Q: What does DFT (r2SCAN) give for La₂Pt₉Y in R3̄m?
A: The formation enthalpy is -0.97 eV/atom.